{"compound": "CdAg2GeTe2Se2", "space_group": "C2, #5", "method": "DFT-HSE06", "complexity factor of the holes in HSE06": 1.0, "hole mass in HSE06, in the lightest direction [mₑ]": 0.37, "hole mass in HSE06, in the heaviest direction [mₑ]": 0.93, "least vertical distance from the holes' band to the next, near its edge, in HSE06 [eV]": 0.09, "assured complexity factor of the holes in HSE06": 1.0, "assured density-of-states mass of the holes in HSE06 [mₑ]": 0.50}